the reaction CH3OH* → CH2OH* + H* on Si-terminated MnP-type RhSi(011) (axes b < a < c) by r2SCAN+rVV10//rev-vdW-DF2 (remark: the same calculation in rev-vdW-DF2 missed its lab check) → intrinsic activation energy of the surface step, from the adsorbed reactant 1.49 eV, TS energy vs. gas-phase reactant 0.45 eV
antiparallel bilayer PtSe2 sliding from AbC AcB to AbC BaC stacking, at 2 GPa vertical pressure, sites listed from the bottom up, capitals for anions by optB86b-vdW (remark: not checked against measurements; sensitive to the choice of valence shells) → energy barrier to lateral sliding of the layers 50.29 meV per unit cell, interlayer sliding barrier per unit area 4.220 meV Å⁻², ideal interlayer shear strength 988 MPa